DFT results

[ωB97X-D3(BJ)] gaseous MoH(CO)5⁺, singlet, cation of: pentacarbonylhydridomolybdenum: Mo–H separation = 1.658 Å, shortest Mo–C bond length (central atom to ligand) = 1.964 Å, longest Mo–C distance from the central atom to a ligand = 2.121 Å, minimum C-Mo-C angle = 81 deg, largest angle subtended at Mo by two C atoms = 174 deg, θ_min(C–Mo–H) = 57 deg
[LDA on r2SCAN+rVV10 geometries] 180° wall with an (010) wall plane in the polar o-phase (Pca2_1) of Hf0.5Zr0.5O2, with the tetragonal pattern reversed and the polar layers shifted by half a cell, cations ordered in planes that alternate along c, at +1% biaxial strain across the polar axis (remark: not checked against measurements; the cell's two walls differ): domain wall energy per unit area = 332.1 mJ/m², Em of the whole wall for one step, with O retained in its cation tetrahedron = 307.5 mJ/m²
[HSE06 (relaxed in HSE06)] N on O's site in amorphous In-Ga oxide (In:Ga = 2:1), at an O site originally bonded to Ga at 1.87 Å, Ga at 1.89 Å, In at 2.41 Å, In at 2.47 Å (remark: a learned potential made the glass; not checked against measurements, and a related check on crystals missed; one site in one model; a lower form of another sort isn't counted): transition level ε(0/+1) measured down from the CBM = 1.14 eV, transition level ε(0/+1) measured from the VBM = 1.31 eV
[ωB97M-V//ωB97X-D3(BJ)] the gas-phase dissociation InMe3(NHMe2)⁺ → InMe2(NHMe2)⁺ + CH3 (remark: not checked against measurements): dissociation energy at 0 K = 0.40 eV
[harmonic transition-state theory on r2SCAN+rVV10//rev-vdW-DF2] Ta(CH3)3Cl2(a) + H(a) → Ta(CH3)3Cl(a) + HCl(a) on Al3Ta(110) (Al-terminated) (remark: the same calculation in rev-vdW-DF2 missed its lab check on barriers; only an estimate, as no saddle converged): log10 of the reverse rate coefficient in s⁻¹ per surface site at 300 °C, for unit coverages of the reacting species = 3.2
[HSE] beta-Si3N4 in P63/m, P on Si's site next to interstitial H, net spin 0 μB at charge +2 and 1 μB at charge +1, in a metastable form at charge +2 (remark: a lower electronic state was found; it has rearranged away from the named sites; one charge is never the lowest (negative U); the pair isn't bound at some charges; such values missed their lab check): energy released on relaxing charge state +2 from the equilibrium geometry of charge state +1 to its own = 4.44 eV
[ωB97M-V//ωB97X-D3(BJ)] gas-phase dissociation Se(NMe2)(OH)⁺ → Se(NMe2)⁺ + OH (remark: not checked against measurements): dissociation energy at 0 K = 2.57 eV
[LDA on r2SCAN+rVV10 geometries] Y in place of Zr paired with a vacancy of O at the 180° domain wall on (010) in polar orthorhombic (Pca21) ZrO2, with the tetragonal pattern reversed and the polar layers in register, which is locally Pbca, charge +1, defect at (0, 0, 0) and (0.25, -0.25, -0.25) of the non-polar parent's cell, 3-fold O site, one defect per 54 Å² of wall (remark: not checked against measurements; the defect partly reverses its neighbours; the defect changes its form as the wall passes; a layer can be half reversed, so the wall's places are only nominal; uncorrected for its images' field, which can attract the wall): defect–wall interaction energy, with attraction counted as positive = -0.054 eV
[CCSD(T)//ωB97X-D3(BJ)] vapor-phase abstraction reaction of NiCl2 with hydrogen atoms producing NiCl and HCl (remark: the same calculation in ωB97M-V missed its lab check on transition metals' reaction enthalpies): ΔH_rxn at 298 K = -69.2 kJ/mol
[transition-state theory on ωB97M(2)//PBE0-D3(BJ)] gas-phase reaction Ta(NtBu)(NEt2)3 → Ta(NtBu)H(NEt2)2 + EtN=CHMe (remark: not checked against measurements): log10(k∞/s⁻¹) at 200 °C = -6.4, log10(k∞/s⁻¹) at 300 °C = -3.0, log10(k∞/s⁻¹) at 400 °C = -0.6
[r2SCAN with HSE06 band edges] Si2ON2 in Cmc2_1, As dopant on a N site (AsN), under the most favourable growth conditions for the dopant, Δμ_As = -0.09 eV and Δμ_N = -2.18 eV relative to the elemental phases (remark: not converged with the cell's size; the defect may not keep this charge in a larger cell; an unsure finite-size correction; not checked against measurements): formation energy E_f of the defect with charge +4 for a Fermi level at the top of the valence band = 2.36 eV, formation energy E_f of the defect with charge +3 for a Fermi level at the top of the valence band = 1.85 eV
[PBEsol (partly with r2SCAN force constants) + T-matrix and Boltzmann transport] α-Al2O3 in R-3c, Cl dopant on an O site (ClO), charge state +1, free-carrier scattering neglected, defect concentration 1 × 10²⁰ cm⁻³ (remark: the same calculation in r2SCAN missed its lab check on dopants that give free carriers; the defect's scattering is probably a little low): average defect scattering rate of 2 THz phonons from the force-constant difference alone = 0.27 ns⁻¹, average defect scattering rate of 3 THz phonons from the force-constant difference alone = 1.4 ns⁻¹, average defect scattering rate of 4 THz phonons from the force-constant difference alone = 5.1 ns⁻¹, average defect scattering rate of 6 THz phonons from the force-constant difference alone = 66 ns⁻¹, average defect scattering rate of 8 THz phonons from the force-constant difference alone = 120 ns⁻¹, average defect scattering rate of 12 THz phonons from the force-constant difference alone = 140 ns⁻¹
[DD-RSH-CAM] low quartz (SiO2), As dopant on a Si site (AsSi) (remark: this method missed its lab check): most positive stable charge state = 1 e, lowest stable charge state q = -1 e
[r2SCAN-D4//ωB97X-D3(BJ)] dissociative electron capture by gaseous GeO2 to give GeO + O⁻ (remark: not checked against measurements): thermochemical threshold at 0 K = 1.66 eV
[HISS] O vacancy with added F near the amorphous HfO2/amorphous InGaZnO4 interface, z = 0.0 Å into amorphous HfO2, with z = 0 at interface 1 (remark: one site in one model; shallow levels aren't counted; includes a wider rearrangement of the stack): stable charge state q for any EF in the a-InGaZnO4 gap = 1 e
[r2SCAN+rVV10] atomic Cl adsorbed on bare WC(0001), ending in W, coverage of 1.14 × 10¹⁴ cm⁻²: net atoms-in-molecules (Bader) charge on the adsorbate = -0.63 e, work function change upon adsorption = -0.34 eV, magnitude of the net Hirshfeld spin moment on the adsorbate = 0.00 μB
[r2SCAN + transition-state theory with r2SCAN vibrations] Ir(100) surface vacancy (fcc), bulk-terminated surface (remark: this method missed its lab check on pure metals' adatoms): log10 D of the defect itself, not weighted by its concentration, in cm²/s at 300 °C = -15.0, log10 of the surface diffusivity δD_s in cm³/s at 100 °C = -38.7, log10 of the surface diffusivity δD_s in cm³/s at 300 °C = -28.2, log10 of the surface diffusivity δD_s in cm³/s at 400 °C = -25.3
[GGA-PBEsol] SrHfO3 crystallized in a perovskite lattice, (001)-oriented film under -1% biaxial strain, space group P21/m (remark: not checked against measurements): lowest zone-center optical phonon frequency of the 20-atom cell without LO-TO splitting = 84 cm^-1, ω_max(Γ) (optical modes, 20-atom cell, no LO-TO splitting) = 822 cm^-1
[PBE0-D3(BJ)//ωB97X-D3(BJ)] the gas-phase dissociative electron attachment e⁻ + ReO2Me → Re(O)Me + O⁻ (remark: not checked against measurements): thermochemical threshold at 0 K = 5.36 eV
[LAK on r2SCAN geometries] amorphous oxide with a metal composition of In:Ga:Zn = 1:3:2, O atom (bonded to 2 Ga and 1 Zn; 2.85 Å from the defect) at interstitial H (charge -1; as a hydroxyl; nearest metals Zn at 2.4 Å, In at 2.7 Å, In at 2.8 Å, Ga at 2.8 Å and Ga at 3.0 Å) (remark: such values missed their lab check; a learned potential made the glass; it may ionize in a larger cell; metals trap two of the electrons, and in HSE06 such forms are almost never as stable as charge +1): ¹⁷O C_Q = 5.19 MHz
[ωB97X-D3(BJ)] gaseous SnO(OH), name: hydroxooxotin: net Hirshfeld charge on the Sn atom = 0.53 e, Hirshfeld charge q of the O atom bonded only to the central Sn = -0.29 e, Hirshfeld charge on the hydroxyl group = -0.24 e, Hirshfeld spin population on the Sn atom = 0.03, net Hirshfeld spin population at the lone O ligand of the central Sn = 0.93, Hirshfeld spin population of the OH ligand = 0.04
[r²SCAN] SiC in F-43m, (111) ISF, n-type, carrier concentration 2×10²⁰ cm⁻³: expansion normal to the fault plane = 0.017 Å
[RPBE//rev-vdW-DF2] reaction NiCp(NO)(g) + 2 SiH3N(CH3)2(g) → NiSi2(s) + 2 CH3NCH2(g) + 2 C2H2(g) + CO(g) + 9/2 H2(g) + 1/2 N2(g) (remark: this method missed its lab check, putting depositions too far uphill): electronic reaction energy ΔEr = 4.42 eV, Gibbs free energy change at 200 °C for gaseous reactants and products each at 1 bar = -0.94 eV, Gibbs free energy change at 300 °C for gaseous reactants and products each at 1 bar = -1.88 eV, Gibbs free energy change at 400 °C for gaseous reactants and products each at 1 bar = -2.84 eV
[ωB97M-V//ωB97X-D3(BJ)] gas-phase dissociative ionization e⁻ + SnH3Et → SnH3⁺ + C2H5 + 2 e⁻ (remark: not checked against measurements): thermochemical threshold at 0 K = 10.28 eV
[r2SCAN+rVV10] h-BN-like Al0.67Sc0.33N with 12.5% In substitution on the cation sublattice, layers constrained to be planar, fully relaxed Al26Sc16In6N48 supercell, one special quasi-random structure: Q_Bader(Al), mean = 2.51 e, Q_Bader(Sc), mean = 1.89 e, Q_Bader(In), mean = 1.60 e, Q_Bader(N), mean = -2.19 e
[HSE06 on r2SCAN geometries] N-doped SiGe (F-43m, 8.7×10²⁰ cm⁻³, 3.7% of Ge sites substituted), ordered alloy, neutral dopants in a periodic supercell, undoped r2SCAN lattice parameters, 3m site symmetry, without SOC (remark: not checked against measurements): theoretical undoped band-gap energy Eg0 = 1.100 eV
[optB88-vdW//rev-vdW-DF2] CCHCCO on Ru(10-15) (remark: the same calculation in rev-vdW-DF2 missed its lab check): ΔEf (vs. CH4(g), H2O(g), H2(g)) = 4.49 eV
[scalar-relativistic r2SCAN] free pair of neutral cesium and rhenium atoms, lowest-lying state found, taken as positive with the positive pole at Re: net electric dipole at a pair distance of 0.4 Å = 0.45 D, net electric dipole at a pair distance of 0.45 Å = 0.15 D, net electric dipole at a pair distance of 0.5 Å = -0.18 D, net electric dipole at a pair distance of 0.6 Å = -4.23 D, net electric dipole at a pair distance of 0.7 Å = -4.22 D, net electric dipole at a pair distance of 0.8 Å = -5.65 D
[r2SCAN+rVV10//rev-vdW-DF2] the reaction MoCpN(CO)2* → MoCpN(CO)* + CO* on Mo(110) (remark: the same calculation in rev-vdW-DF2 missed its lab check): intrinsic activation energy of the surface step, from the adsorbed reactant = 1.08 eV
[ωB97M-V//ωB97X-D3(BJ)] gas-phase ion-pair formation e⁻ + nPrSH → nPr⁺ (rearranged) + SH⁻ + e⁻, parent molecule: 1-propanethiol (remark: not checked against measurements): thermochemical threshold at 0 K = 7.98 eV
[ωB97M-V//ωB97X-D3(BJ)] gas-phase dissociative ionization e⁻ + GaMe(OSiMe3) → Ga(OSiMe3) + CH3⁺ + 2 e⁻ (remark: not checked against measurements): thermochemical threshold at 0 K = 10.48 eV
[PBE0-D3(BJ)//ωB97X-D3(BJ)] gaseous Fe(allyl), name: (allyl)iron (remark: not checked against measurements; a ground state's spin is unsure): first vertical ionization energy = 6.71 eV, adiabatic IP = 6.63 eV, vertical electron affinity = 0.65 eV, adiabatic electron affinity = 0.77 eV